Computed values

We ran HSE06 hybrid DFT on Ba6ZnHg2In3 (Immm) and found that its calculated bandgap energy is 0.00 eV.
When KRhSe2 (10-10) (P-3m1) (9.9 Å thick film) is calculated with evGW0@r2SCAN, the calculated bandgap energy is 1.51 eV.